Computed values

Task: estimate the r2SCAN+rVV10 with HSE06 band edges result for a Cmcm ScSi(010)/P4mm BaTiO3(110) stack (remark: this method failed a lab check: a barrier's change between two metals on one substrate).
Answer: electron barrier 0.03 eV and hole barrier 3.26 eV

Task: estimate the r2SCAN with HSE06 band edges result for Be5Au on 4H-SiC(000-1) (remark: this method failed its lab check).
Answer: electron barrier 1.81 eV and hole barrier 1.32 eV

Task: estimate the r2SCAN+rVV10 with HSE06 band edges result for monolayer arsenene on Ti3C2Cl2 (remark: this method failed a lab check: a barrier's change between two contacts, against spectra).
Answer: electron barrier 1.03 eV and hole barrier 1.075 eV

Q: What does hybrid DFT (HSE06) give for Sn in place of Si at the interface of C54-TiSi2(111) on Si(001) (1.12×10¹⁴ per cm²) (remark: an idealized interface; the same calculation in r2SCAN failed its lab check)?
A: The electron barrier is 0.48 eV and the hole barrier is 0.67 eV.

Q: What does r2SCAN+rVV10 with HSE06 band edges give for Pd(111) on CaWO4(001) (scheelite structure)?
A: The electron barrier is 1.78 eV.

Q: What does r2SCAN+rVV10 with HSE06 band edges give for single-layer WSi2N4 in contact with Os(0001) (remark: this method failed a lab check: a barrier's change between two contacts, against spectra)?
A: The electron barrier is 1.616 eV and the hole barrier is 1.078 eV.

Q: What does r2SCAN+rVV10 with HSE06 band edges give for a Pm-3m LaB6(111)/P4/nmm BaHfN2(001) stack (remark: this method failed a lab check: a barrier's change between two metals on one substrate)?
A: The electron barrier is 1.80 eV and the hole barrier is 0.34 eV.

Q: What does r2SCAN+rVV10 with HSE06 band edges give for Rh(111) on CeO2(110) (fluorite structure)?
A: The electron barrier is 1.04 eV.